rev-vdW-DF2 run on BaGa5 (space group P6/mmm), (11-20) facet, 9.1 Å thin film (remark: doubtful: it includes the strain energy of another functional's geometry) finished: surface energy per unit area = 0.66 J/m²
DFT (r2SCAN) run on C2CsN5 (space group C2/c), (001) facet, 15.0 Å thin film finished: mean nearest-neighbor separation = 1.526 Å, separation of the film's two opposite outermost atomic planes = 12.30 Å, minimum nearest-neighbour distance = 1.156 Å
hybrid DFT (HSE06) run on LuSi2NbO8 (space group I-4), neutral Lu vacancy, 60-atom cell, from the pure elements finished: E_f = 16.41 eV
DFT (r2SCAN) run on CuMgPdZr (space group F-43m), neutral V_Zr, simulation box of 32 atoms finished: mean density of states in a window of roughly ±0.4 eV centred on EF = 0.610 states/eV per atom
hybrid DFT (HSE06) run on Cs4IrOS3 (space group P1) (remark: not the ground state; doubtful) finished: electron effective mass m* = 3.14 mₑ
r2SCAN-L run on ordered Hf0.75Ti0.25P (space group P3m1) finished: calculated energy gap = 0.00 eV
BEEF-vdW run on Be2P2Ra (space group I4/mmm), (100) facet, 5.6 Å thin film (remark: doubtful: it includes the strain energy of another functional's geometry) finished: surface energy per unit area = 0.92 J/m²
hybrid DFT (HSE06) run on monoclinic indium germanate, C_O (site 2 of 3), doped with 4.76% carbon finished: calculated width of the largest electronic gap close to EF = 1.536 eV, calculated energy gap between occupied and unoccupied states = 1.536 eV; vs observed: undoped In2Ge2O7 (C2/m): band gap = 4.43 eV
BLYP+D3(BJ) run on cubic perovskite strontium metasilicate, Au_Si, 1/8 substitution finished: calculated width of the largest electronic gap close to EF = 2.526 eV, calculated energy gap between occupied and unoccupied states = 0.000 eV
DFT (r2SCAN) run on GaNi2P, thin film exposing the (010) face, thickness t ≈ 8 Å (ordered-cell indices), As substitution at the outermost P sites finished: mean density of states in a window of roughly ±0.2 eV centred on EF = 0.480 states/eV per atom
GAM run on Cu2SnTe3 (space group Cm), Bi_Cu, 1/10 substitution (remark: doubtful: it includes the strain energy of another functional's geometry) finished: substitution energy E_sub = 1.01 eV
CAM-B3LYP run on MoPt2S3Se2Te (space group P1) (remark: doubtful) finished: calculated energy gap = 2.95 eV
SevenNet-0 (machine-learned potential) run on MgLaSn (space group P31m), neutral Sn vacancy (next to 3 La and 6 Mg), 27-atom cell, from the pure elements finished: E_f = 2.10 eV
hybrid DFT (HSE06) run on Zr5NiSb3 (space group P63/mcm) finished: mean density of states in a window of roughly ±0.4 eV centred on EF = 0.509 states/eV per atom
DFT (r2SCAN) run on MgRhSb (space group F-43m), (110) surface, 13.1 Å film finished: workfunction = 4.18 eV
r2SCAN+rVV10 run on Pb4SeTe3 (space group P-1), Bi substituting for Pb (next to 1 Se and 5 Te), 1 in 16 finished: substitution energy E_sub = 1.26 eV